When SrCa2Cu2Ge2 in R-3m is calculated with r2SCAN meta-GGA, the plasma frequency is 2.04 eV, the rms Fermi velocity is 3.43 ×10⁵ m/s, the resistivity times mean free path is 44.3 ×10⁻¹⁶ Ω m², the lowest plasma frequency is 1.76 eV, the highest plasma frequency is 2.17 eV and the resistivity times mean free path along best axis is 39.3 ×10⁻¹⁶ Ω m².